ScAgZrSe4 [Imma], substitutional Te impurity at the Se site (next to 1 Ag, 2 Sc and 1 Zr), site fraction 1/32
functional: LDA
remark: doubtful: it includes the strain energy of another functional's geometry
ΔE_sub: 0.8 eV

CeRh2Ge2 [I4/mmm], (100) surface, 6.2 Å film
functional: SevenNet-0 (machine-learned potential)
surface energy σ: 1.2 J/m^2

stannite copper zinc germanium sulfide
functional: HSE
calculated maximum gap around the Fermi energy: 1.705 eV
calculated highest occupied to lowest unoccupied eigenvalue gap: 1.705 eV
expt.: band gap 2.25 eV (stannite, 300 K, direct)

MgCd2Se3 (010) surface [Imm2], film thickness 6.4 Å
functional: N12
electron affinity χ: 3.7 eV

ScFe4As2 (100) surface [P4_2/mnm], film thickness 10.4 Å
functional: MGGAC
DOS near EF (about ±0.2 eV): 0.568 states/eV per atom
spin polarization ratio near the Fermi energy: -38.20 %
largest on-site spin moment: 2.904 Bohr magnetons

cotunnite (lead chloride) [Pnma], (110)-oriented surface, film thickness 7.2 Å
functional: HSE
VBM depth below vacuum: 7.2 eV

TaVMo8Si6 [C2]
functional: r²SCAN
lattice parameter along the a axis: 10.81 angstrom
unit-cell parameter b: 9.641 angstrom
c-axis length: 4.889 angstrom

yttrium scandate (10-11) surface [R-3], film thickness 13.6 Å
functional: HSE03+SOC
electron affinity χ: 1.3 eV

CsRbPb2Bi2 (010) surface [Imm2], film thickness 14.0 Å
functional: PET-OMAD-S (machine-learned potential)
surface energy σ: 0.2 J/m^2

MoMn2B4 [Immm], neutral B-site vacancy (3-fold site), simulation box of 35 atoms
functional: r²SCAN
average displacement of first-nearest-neighbor atoms away from the defect site: -0.029 angstrom
maximum atomic displacement in the host lattice: 0.035 angstrom

Cs3RbNa2As2 (11-20) surface [P3m1], film thickness 8.1 Å
functional: r²SCAN
electron affinity χ: 2.0 eV

CaSc2MoO6 [R3], substitutional N impurity at the O site (4-fold site), site fraction 1/24
functional: r2SCAN+rVV10
cell spin magnetic moment: 7 Bohr magnetons
largest on-site spin moment: 1.207 Bohr magnetons

Mg4IrPtIn2 [P-6m2]
functional: GGA-PBEsol
average volume per atom: 19 A^3/atom

TiVSi4 (001) surface [C2/m], film thickness 21.2 Å
functional: r²SCAN
calculated band gap: 0.0 eV

CdMn2Br6 [C2/m], 2D sheet, 1-layer
functional: rev-vdW-DF2
largest on-site spin moment: 4.405 Bohr magnetons

Mn3Co8Si5 [Pm-3m], substitutional Ni impurity at the Mn site, site fraction 1/6
functional: SevenNet-l3i5 (machine-learned potential)
ΔE_sub: 0.5 eV

YAuSi (11-20) surface [P6_3mc], film thickness 4.3 Å
functional: GGA-PBEsol
VBM depth below vacuum: 4.2 eV

Pt2Zn4AlSi (11-20) surface [P-6m2], film thickness 6.3 Å
functional: BLYP
remark: doubtful: it includes the strain energy of another functional's geometry
surface energy σ: 0.8 J/m^2

HfZr2Ti2N5 [Immm]
functional: PET-OMat-S (machine-learned potential)
ΔHf: -1.8 eV atom⁻¹

Co6Al5Ge [Cmmm], Cu substituting for Co (14-fold site), 5.56% Cu
functional: HSE
DOS near EF (about ±0.4 eV): 0.272 states/eV per atom
spin polarization ratio near the Fermi energy: 2.80 %
cell spin magnetic moment: 12.1 Bohr magnetons
largest on-site spin moment: 1.097 Bohr magnetons

Sn2GeS2Se4 [C2/m]
functional: r2SCAN+D3(BJ)
hole conductivity effective mass (directional harmonic mean): 0.529 m₀

LiLa2AuO2Te2 [P-4m2], neutral antisite La on the Au sublattice, simulation box of 32 atoms
functional: HSE
calculated highest occupied to lowest unoccupied eigenvalue gap: 0.768 eV

Ta2TiC2Si [I4mm], neutral Ti vacancy, 30-atom cell, from the pure elements
functional: r2SCAN+SOC
defect formation enthalpy ΔHf: 6.5 eV

Ba2Pt6AlP [R-3m]
functional: HSE
remark: doubtful: it includes the strain energy of another functional's geometry
ΔHf: -1.0 eV atom⁻¹